Computed values

Within LDA, InGa2BAsP3 (Cm, No. 8) (remark: doubtful: it includes the strain energy of another functional's geometry) is found to have an excess enthalpy over a mechanical mixture of Cm InGa2BAs4 and Cm InGa2BP4 of 32.17 meV/atom.